Simulation summary

We ran DFT (r2SCAN) on the (310) surface of Fe2CoIr3 (space group Cmmm) and found that its WF is 4.44 eV.

We ran DFT (r2SCAN) on Ga<sub>2</sub>Th<sub>3</sub>S<sub>2</sub> (space group R-3m, No. 166) and found that its volume per atom is 23.1 Å³/atom.

When BeSb<sub>2</sub> (space group R-3m, No. 166) is calculated with HSE06 with spin-orbit coupling, the E<sub>g</sub>(HSE06) − E<sub>g</sub>(HSE06+SOC) is 0.00 eV and the HSE06 gap w/o SOC is 0.00 eV.

We ran DFT (r2SCAN) on V<sub>2</sub>P (divanadium phosphide) (space group P-62m, No. 189) and found that its modulus of rigidity (G) is 108 GPa and its tensile modulus is 280 GPa.

When Li2GaAlTe4 (space group I-4) is calculated with hybrid DFT (HSE06), the calculated E<sub>g</sub> is 2.49 eV.

When Rh<sub>6</sub>TaSb (space group P4/mmm, No. 123) is calculated with DFT (r2SCAN), the volume per atom is 14.8 Å³/atom.

When SnCdAg<sub>2</sub>Te<sub>4</sub> (space group I-42m, No. 121) is calculated with r2SCAN+rVV10, the modulus of rigidity (G) is 13 GPa and the tensile modulus is 35 GPa.

We ran DFT (r2SCAN) on ZnBaSb<sub>2</sub>O<sub>5</sub> (space group I-4c2, No. 120) and found that its total magnetic moment per atom is 0.00 Bohr magnetons per atom.

We ran DFT (r2SCAN) on Sc<sub>5</sub>C<sub>3</sub>As (space group Cmcm, No. 63) and found that its energy relative to competing phases is 18 meV/atom and its electronic density of states at the Fermi level N(E<sub>F</sub>) is 0.17 per eV per atom.

When Bi<sub>2</sub>Se<sub>5</sub> (space group P-3, No. 147) is calculated with r2SCAN+rVV10, the E<sub>form</sub> is -0.28 eV atom⁻¹.

When BeMn<sub>6</sub>Nb<sub>6</sub>Si<sub>5</sub> (space group P-62m, No. 189) is calculated with DFT (r2SCAN), the total magnetic moment per atom is 0.00 Bohr magnetons per atom.

We ran DFT (r2SCAN) on IrBaO<sub>5</sub> (space group P-1, No. 2) and found that its calculated E<sub>g</sub> is 0.15 eV.

When InZn<sub>2</sub>AgSe<sub>4</sub> (space group I-4, No. 82) (light: sun, lifetime: 1, gap: HSE06, bands: hse06) is calculated with a photovoltaic cell's simulation (drift-diffusion, with HSE06's gap and carriers and r2SCAN+rVV10's spectrum), the η<sub>cell</sub> under solar irradiation is 18.5 %, the PV cell open circuit voltage under solar irradiation is 0.75 V, the short-circuit current per unit incident power under solar illumination is 315 mA/W and the fill factor under solar illumination is 78 %.

We ran DFT (r2SCAN) on In<sub>2</sub>Ba<sub>3</sub>Sb<sub>4</sub> (space group Pnma, No. 62) (nonmagnetic calculation) and found that its calculated E<sub>g</sub> is 0.38 eV.

We ran PBEsol+DMFT at 600 K, paramagnetic on CoB<sub>2</sub>O<sub>4</sub> (cobalt metaborate) (space group C2/c, No. 15) (double counting: following, bands: pbesol, kelvin: 600) and found that its DMFT band gap in the paramagnetic phase is 5.5 eV, its largest PM-state long-lived site magnetic moment along one axis calculated with DMFT is 2.89 μB and its largest instantaneous local magnetic moment along one axis from DMFT is 2.91 μB.

When Pt<sub>4</sub>Hf<sub>3</sub>Sb<sub>4</sub> (space group I-42m, No. 121) is calculated with hybrid DFT (HSE06), the calculated E<sub>g</sub> is 1.28 eV.